rhombohedral SnPb4STe4 (R-3m, rhombohedral), +2% biaxial strain in the (10-10) plane / r2SCAN meta-GGA (remark: without LO-TO splitting) / highest zone-center phonon 181 cm⁻¹
tetragonal CuAg2Mg (I4/mmm, tetragonal), -1.2% biaxial strain in the (110) plane / DFT-LDA / density of states within about 0.2 eV of the Fermi level 0.286 states/eV per atom / mean Fermi velocity 12.11 10⁵ m/s / energy relative to the unstrained cell 2.182 meV/atom / mean in-plane stress, positive in tension -1.936 GPa
monoclinic BiCaSbF8 (Cm, monoclinic) / HSE06+D3(BJ) / computed smallest direct gap 6.212 eV
BaMg3Se4 (P63/mmc) / DFT-LDA / formation energy -1.41 eV per atom
trigonal V3HfS3Se5 (P3m1, trigonal) / DFT-LDA / density of states within about 0.4 eV of the Fermi level 0.682 states/eV per atom / spin polarisation near the Fermi level 54.19 % / largest spin moment on one atom 1.135 μB
tetragonal SnVZr (I4/mmm, tetragonal) / HSE06 hybrid DFT / lowest optical phonon at the zone centre (negative if imaginary) 94.97 cm⁻¹
tetragonal Rh2W5Ta (P-4m2, tetragonal) / HSE06 hybrid DFT / density of states within about 0.2 eV of the Fermi level 0.769 states/eV per atom
NiPtAl2 (P4/mmm) / DFT (PBEsol) / formation energy -0.79 eV per atom
cubic Zr3ScN (Pm-3m, cubic) / PET-OMAD-S (machine-learned potential) (remark: without LO-TO splitting) / highest zone-center phonon 507 cm⁻¹
orthorhombic InIr2Y2 (Immm, orthorhombic), -3% biaxial strain in the (100) plane / PET-OMAD-S (machine-learned potential) / energy relative to the unstrained cell 21.26 meV/atom / mean in-plane stress, positive in tension -5.718 GPa
Al2Tl2SSe3 (P3m1), -3% biaxial strain in the (0001) plane, other dimensions held / r2SCAN meta-GGA (remark: doubtful: the gap is so narrow that the bands may be crossed or inverted) / computed smallest direct gap 1.401 eV
GaAl4N2As3 (R3m), -0.75% biaxial strain in the (0001) plane / r2SCAN meta-GGA / lattice constant a 3.621 Å / lattice constant c 45.65 Å / density 4.137 g/cm³ / mean distance to the nearest neighbour 2.148 Å / shortest distance from N to its first shell of neighbours 1.875 Å / longest distance from N to its first shell of neighbours 2.147 Å